| formula | space group | system | functional | remark | result |
|---|---|---|---|---|---|
| tetragonal yttrium niobate | No. 88 | point defect Re_{Nb}, substituted fraction x = 1/8 | PBEsol | - | total magnetization of the cell 2 μ_B; largest local spin magnetic moment μ_spin 0.909 μ_B |
| cesium hydrosulfide | No. 87 | - | HSE06 | - | calculated smallest direct gap 4.613 eV |
| AsNbO4 | No. 7 | point defect P_{O} (site 3 of 4), substituted fraction x = 1/16 | HSE06 | - | calculated largest energy gap near the Fermi level 1.712 eV; calculated energy of the lowest unoccupied state relative to the highest occupied state 1.712 eV; total magnetization of the cell 1 μ_B; largest local spin magnetic moment μ_spin 0.490 μ_B |
| Zr2CrN3 | No. 71 | - | LDA | - | net magnetic moment μ 0.41 μB/atom |
| C4N2H12Br | No. 14 | - | r²SCAN | - | average distance between Br and its 3 nearest neighbours 2.398 Å |
| MnCu2Zn6 | C2/m | (010) surface, 7.6 Å film | PBEsol | not the ground state | average nearest-neighbour interatomic distance 2.562 Å; distance between the top and bottom atomic planes of the slab 5.712 Å; minimum nearest-neighbour distance 2.520 Å |
| vanadium dioxide(R) | - | (101) surface plane, film 4.8 angstroms in thickness | PBEsol+SOC | - | density of electronic states g(E) within roughly 0.2 eV on either side of the Fermi level 0.239 states/eV per atom; largest local spin magnetic moment μ_spin 1.030 μ_B; maximum absolute local orbital moment 0.023 μ_B |
| lead dioxide | No. 62 | point defect Br_{O} (4-fold site), substituted fraction x = 1/16 | PBEsol | - | density of electronic states g(E) within roughly 0.4 eV on either side of the Fermi level 0.091 states/eV per atom |